DFT results

| Crystal | Space group | Case | Functional | Lattice parameter a [Å] | b-axis length [Å] | c lattice constant [Å] |
|---|---|---|---|---|---|---|
| monoclinic ordered Hg0.5Zn0.5S | Cm | biaxially strained by +0.5% in the ordered crystal's own (10-10) plane | PBEsol | 6.801 | 3.968 | 6.611 |